First-principles data

Calculations on the reaction La-O-H* + GaMe3 → La-O-GaMe2* + CH4 (next cycle's ligand exchange; following O-H* + LaCp3 → O-La(C5H5)2* + CpH and then O-La(C5H5)2* + H2O → O-La(C5H5)(OH)* + CpH and then O-La(C5H5)(OH)* + H2O → O-La(OH)2* + CpH; the grafted La is bonded to two O and two OH of the surface) on hydroxylated α-cristobalite SiO2(101) (single silanols, 4.9 OH/nm²) (computational cell spanning 1.63 nm^2) with HSE06-D3(BJ)//r2SCAN+rVV10 (remark: r2SCAN+rVV10 missed its lab check on barriers; the starting surface has a lower form) yield a ΔE‡ relative to the adsorbed reactants of 1.37 eV, a TS energy relative to isolated reactants of 0.05 eV and a reverse activation energy relative to the adsorbed products of 1.30 eV.
With HSE06-D3(BJ)//r2SCAN+rVV10, we obtain for the etch step HF(g) → F (on 1 Al) + H (on 1 O) (HF splitting its H-F bond, starting over Al and O) on α-Al2O3(1-102) hydroxylated to 4.1 terminal OH and 4.1 bridging OH per nm² (lateral cell size: 1.22 nm²) (remark: not checked against measurements) a reaction energy from separated reactants to product of -2.04 eV.